{"compound": "Mg on Hf's site in a stack of monoclinic HfO2(010) between TiN(001) electrodes with 7.5 more O per nm²", "system": "3.1 Å from the electrode's outer plane at interface 1, in the monoclinic HfO2, at a site bonded to 7 O, 9.4×10¹³ per cm²", "method": "LAK", "remark": "one site in one model; includes a wider rearrangement of the stack; only its sign was checked against measurements", "ΔΦB,n (> 0 when the effective work function increases) [eV]": 0.32}